DFT results

O vacancy near the amorphous Al2O3/amorphous SiO2 interface, 1.2 Å into a-Al2O3 from interface 1, 3 Al neighbors (E_F = E_VBM of a-Al2O3, μ set by O2 molecules)
functional: HSE06
remark: one site in one model; not checked against measurements
E^f (q = +1): 3.13 eV
E^f (q = 0): 6.53 eV

He + Ge system (two neutral atoms in free space), spin treatment: unrestricted, state: lowest found
functional: scalar-relativistic r²SCAN
spin-squared expectation value ⟨S²⟩ at 0.3 Å: 2.01
spin-squared expectation value ⟨S²⟩ at 0.35 Å: 2.01
spin-squared expectation value ⟨S²⟩ at 0.4 Å: 2.01
spin-squared expectation value ⟨S²⟩ at 0.45 Å: 2.01
spin-squared expectation value ⟨S²⟩ at 0.5 Å: 2.01
spin-squared expectation value ⟨S²⟩ at 0.6 Å: 2.01

the reaction Ru(C2H5)Cl3* + H* → RuCl3* + C2H6* on Al-terminated RuAl(100)
functional: harmonic transition-state theory on RPBE//rev-vdW-DF2
remark: a lower minimum lies just before the saddle
log10 k_fwd (s⁻¹ per site, unit coverages) at 200 °C: 9.0
log10 k_fwd (s⁻¹ per site, unit coverages) at 300 °C: 9.8
log10 k_fwd (s⁻¹ per site, unit coverages) at 400 °C: 10.4

amorphous InGaZnO4, O atom (bonded to 2 In and 1 Ga at 1.85 to 2.14 Å) (the higher in coupling of 2 such), defect-free, quenched sample 4
functional: LAK on r²SCAN geometries
remark: such values missed their lab check; a learned potential made the glass
¹⁷O quadrupolar coupling constant C_Q: 5.03 MHz

otherwise H-passivated (110) surface of Si, band of the Ge-Si stretch of SiH2 bonded to Cl and Ge (mixed with the motion of the slab's own bonds; one mode per cell) at the reacting site before the step SiH2Cl* → SiH* + HCl(g) (at two bonded surface atoms (Ge-SiH2Cl and Ge-H)), 1.3 nm² per periodic cell
functional: rev-vdW-DF2
remark: not checked against measurements; less sure, as it couples to atoms that were held
absolute IR intensity A per cell (E-field perpendicular to the surface): 0.0 km/mol

gas-phase reaction Cu(allyl) → Cu + allyl
functional: PBE0-D3(BJ)
d_min(Cu-C) to the leaving ligand in the reactant: 1.901 Å
longest Cu-C(leaving ligand) distance in the reactant geometry: 3.721 Å
total Wiberg-Mayer bond order to the dissociating ligand: 0.97
relaxed force constant of the breaking bond: 189 N/m
QTAIM charge of the leaving ligand in the reactant: -0.24 e
electronic bond dissociation energy without fragment relaxation: 219 kJ/mol

am-Ga2O3, Ga atom (bonded to 4 O at 1.86 to 1.88 Å), defect-free, melt-quenched sample 4
functional: HSE06 on r²SCAN geometries
remark: such values missed their lab check; a learned potential made the glass
C_Q (e²qQ/h) of ⁷¹Ga: -20.4 MHz

the gas-phase dissociative electron attachment e⁻ + InMe3(SMe2) → InMe3⁻ + Me2S
functional: r²SCAN-D4//ωB97X-D3(BJ)
remark: not checked against measurements
thermochemical threshold at 0 K: 0.24 eV

wet-etch step in which aqueous HF2⁻ breaks the SiH-Si dimer backbond of the H-capped Si9 cage cut from Si(100), with 3 extra water molecules treated explicitly, 1 mol L⁻¹ etchant, direct pathway involving no adduct
functional: PBE0-D3(BJ)/SMD//B3LYP-D4
remark: this method missed its lab check; a lower path may exist
effective activation Gibbs energy at 25 °C (maximum rise above the lowest preceding minimum, reactants included): 118.0 kJ/mol
common logarithm of the transition-state theory (TST) rate per bond per second in 1 molar etchant at 25 °C: -7.9

formation of Ir(1,5-COD)* and cyclo[CCHCHCHCH]* from Ir(cyclo[CCHCHCHCH])(1,5-COD)* on Ir(111), cod: 1,5-cyclooctadiene
functional: optB88-vdW//rev-vdW-DF2
remark: this method puts whole depositions too far uphill
reaction energy at infinite separation of the adsorbed species: 0.52 eV

Ti(CH3CH(CH3)O)(CH3C(CH3)O) adsorbed on Al-terminated Al3Ti(110)
functional: rev-vdW-DF2
remark: the program warned about an electronic state
d_max(C-O) within the adsorbate: 1.50 Å

gaseous Te(SiH3), name: (silyl)tellurium
functional: binary-encounter-Bethe (BEB) theory on Hartree-Fock orbitals with an ωB97M-V threshold
remark: not checked against measurements
electron-impact total ionization cross section (TICS) at 70 eV: 9.60 Å²
electron-impact total ionization cross section (TICS) at 100 eV: 8.71 Å²
electron-impact total ionization cross section (TICS) at 200 eV: 6.24 Å²
electron-impact total ionization cross section (TICS) at 500 eV: 3.38 Å²
electron-impact total ionization cross section (TICS) at 1000 eV: 1.99 Å²

w-Al0.67Sc0.33N with 8.33% P on the anion sublattice, stress-free, Al32Sc16P4N44 SQS supercell, one configuration
functional: r2SCAN
remark: not checked against measurements
a-axis length: 3.321 Å
lattice constant c: 5.105 Å

Si dangling bond back-bonded to two Si and one O near the Al2O3/Si(001) interface, 0.6 Å into the Si from interface 1, the upper (001) face of Si against Al2O3, total charge 0, reaction: Si• + HF → Si-F + H
functional: HSE06
remark: one path at one site in one model; a route with other bond changes is lower; the released atom ends up bonded, not free; not checked against measurements
activation barrier in the forward direction: 1.58 eV
reverse barrier: 1.76 eV

(101) surface of α-cristobalite SiO2 at a coverage of 4.9 NH2 nm⁻², reaction N-H* + InMe3 → N-InMe2* + CH4 (first ligand exchange), A_cell = 1.63 nm²
functional: rev-vdW-DF2//r²SCAN+rVV10
remark: r2SCAN+rVV10 missed its lab check on barriers; the surface is metastable, as it has a lower form
intrinsic activation energy (adsorbed state to transition state): 1.26 eV
transition-state energy relative to the separated reactants: 0.26 eV
ΔE‡_rev (adsorbed products → TS): 1.55 eV

pristine GaN (10-10) facet, C atom (in C3H9Si; bonded to 3 H and Si; C-Si 1.91 Å) of the adsorbed product of the step SiMe3(NMe2) → SiMe3* + NMe2*, surface concentration Γ = 1.01 nm⁻²
functional: HSE06 ΔSCF on r²SCAN+rVV10 geometries
remark: its lab check passed, but had no case like this; the product may have lower forms
C 1s binding energy (referenced to the vacuum level of the adsorbate-free surface, calibrated to one measured line): 289.37 eV

beta-silicon nitride, substitutional Mg on the Si site
functional: DD-RSH-CAM
0–0 transition energy for electron capture starting from charge state -1: 4.71 eV
Franck-Condon shift d_FC for capture of an electron by a center of charge -1: 1.03 eV
average phonon energy for electron capture in charge state -1: 93 meV
Huang–Rhys factor S (lower bound, electron capture, q = -1): 11.1
classical nonradiative multiphonon (NMP) barrier for electron capture in charge state -1: 3.29 eV
photoluminescence peak energy for radiative recombination of a conduction-band electron with the defect in charge state -1: 3.68 eV

orthorhombic Pca2_1 ZrO2 doped with Si on 3.12% of the cation sites, with uncompensated vacancies on 3.12% of the O sites, zero pressure, single Zr31SiO62 SQS realization, uniform (no nucleation or domain walls) switching through the tetragonal phase
functional: r²SCAN+rVV10
mean displacement of the anion sublattice relative to the cation sublattice: 0.550 Å
path-averaged effective charge of an anion: -1.96 e

θ-tantalum nitride (space group P-6m2), H interstitial defect, lowest-energy structure on the migration pathway
functional: RPBE
remark: a doubtful electronic state; not checked against measurements
algebraically smallest eigenvalue of P_ij, the elastic dipole tensor (positive if the crystal expands): 1.2 eV
median of the three elastic dipole tensor eigenvalues (positive when the crystal tends to expand): 6.8 eV
P_1 (elastic dipole principal values ordered P_1 ≥ P_2 ≥ P_3, positive for dilatation of the crystal): 6.8 eV

clean (110) surface of molybdenum, C atom (in CH3; bonded to 3 H, and to 3 Mo of the surface) of reacted AlHMe2 (split into CH3Al (on Mo), H (on Mo) and CH3 (on Mo)), surface concentration Γ = 0.89 nm⁻²
functional: r²SCAN on r²SCAN+rVV10 geometries
remark: other products may be lower
ground-state partial charge on C from Bader analysis: -0.59 e
Bader charge on core-ionised C, counting the hole's positive charge: -1.30 e
Bader electron gain ΔN of the adsorbate in response to core ionization (overestimates the transferred charge): 0.60

copper (Cu) (space group Fm-3m), substitutional Ni atom, 108 atoms in the defect-free supercell
functional: r2SCAN
μ(Ni): 0.00 μ_B

am-In2O3, O atom (of a hydroxyl; neighbours In at 2.23 Å (which has 6 O), In at 2.32 Å (6 O), In at 2.33 Å (6 O); H at 0.970 Å; 0.97 Å from the defect) at interstitial H (charge +1; as a hydroxyl; nearest metals In at 2.5 Å, In at 2.6 Å, In at 2.7 Å, In at 2.8 Å and In at 3.0 Å)
functional: r2SCAN
remark: not checked against measurements; a learned potential made the glass; without the cell's charged background, about 0.2 eV higher per unit of positive charge; with the core hole its sign may differ
ΔE_B(O 1s, initial state) with respect to the pristine-film O average: 1.11 eV
initial-state contribution to the O 1s binding energy shift, referenced to the same atom with no defect present: 1.61 eV

amorphous phase of In-Ga-Zn-O with 1:4:1 cation stoichiometry, Ga atom (with a share of the trapped electrons; neighbours O at 1.85, 1.88 and 2.08 Å; nearest metal In at 2.65 Å; 3.49 Å from the defect) at interstitial H (charge -1; as a hydroxyl; nearest metals Ga at 2.4 Å, In at 2.4 Å, Ga at 2.6 Å, Ga at 2.7 Å and Ga at 3.3 Å)
functional: r2SCAN
remark: such values missed their lab check; a learned potential made the glass; metals trap two of the electrons, and in HSE06 such forms are almost never as stable as charge +1; includes a lasting rearrangement of the glass
C_Q (e²qQ/h) of ⁷¹Ga: -30.9 MHz
EFG asymmetry parameter η: 0.82

cobalt (Co) (space group Fm-3m), substitutional Pd atom
functional: PBEsol
solute local moment: 0.3 μ_B
defect-induced change in total magnetic moment: -1.4 μ_B